Computed values

| crystal | space group | method | spin moment of Rh [μB] |
|---|---|---|---|
| CsCl-type YRh | - | revTPSS | 0.00 |
| Rh2Si | Pnma | hybrid DFT (HSE06) | 0.00 |